Calculated properties

[rev-vdW-DF2] cyclo[CH(SiCl₃)CHCHCHCH]* on Si/Ti-terminated Ti₅Si₃(0001) (remark: this method missed its lab check on binding energies; the program warned about an electronic state): adsorption Gibbs free energy ΔG_ads(T, p) at T = 200 °C and p = 10 Pa, harmonic approximation = -0.87 eV, adsorption Gibbs free energy ΔG_ads(T, p) at T = 300 °C and p = 10 Pa, harmonic approximation = -0.57 eV, adsorption Gibbs free energy ΔG_ads(T, p) at T = 400 °C and p = 10 Pa, harmonic approximation = -0.27 eV
[LAK with a full core hole on r2SCAN geometries] amorphous Ga-Zn-O with Ga:Zn = 1:2, O atom (of a hydroxyl; neighbours Zn at 1.96 Å (which has 4 O), Zn at 2.02 Å (4 O), Zn at 2.27 Å (4 O); H at 0.990 Å; 0.99 Å from the defect) at interstitial H (charge +1; as a hydroxyl; nearest metals Zn at 2.3 Å, Zn at 2.5 Å, Ga at 2.6 Å, Zn at 2.8 Å and Ga at 2.9 Å) (remark: such values missed their lab check; a learned potential made the glass; includes a lasting rearrangement of the glass): chemical shift of the O K absorption edge onset vs. the same atom with the defect absent = 1.71 eV, shift in the center of gravity of the O K-edge absorption relative to the same atom without the defect = 0.58 eV